With mBEEF, we obtain for a neutral Al interstitial in Sr3NiAl3Ge2 in P31m (27-atom cell) an average DOS within approximately ±0.4 eV of the Fermi level of 0.273 states/eV per atom.
With r2SCAN meta-GGA, we obtain for the (010) facet of LiLa2O3H in Immm, No. 71 (d_slab = 9.3 Å) an ionization potential (IP) of 3.79 eV.
Calculations on the (11-20) facet of Co6Pd in R-3m, No. 166 (d_slab = 5.0 Å) with r2SCAN meta-GGA yield a total magnetic moment per atom of 1.70 Bohr magnetons per atom.
With r2SCAN meta-GGA, we obtain for an Au-for-Zn substitution (AuZn) in Mg4NiZn in Fmmm, No. 69 (1 out of 4) a cell parameter a of 8.997 Å, a cell parameter along the b axis of 8.990 Å, a unit-cell edge length c of 10.96 Å, an average of the 10 shortest interatomic distances from the doping site of 2.778 Å and a volumetric strain based on volume per atom of 0.261 %.